Simulation summary

Q: What does PET-MAD-S 1.6 (machine-learned potential) give for rhombohedral MgSiN₂ (magnesium silicon nitride) [R3m, rhombohedral]?
A: The cell volume per atom is 10.8 Å³/atom.